Simulation summary

Calculations on Mg₂CaI₆ (#12) with r²SCAN shifted to the HSE06 gap + SOC yield an index of refraction at 32° to the a-axis for a wavelength of 589 nm of 2.05, a refractive index at 589 nm for light polarized along b of 2.09 and a n (λ = 589 nm, E at 47° to c) of 2.09.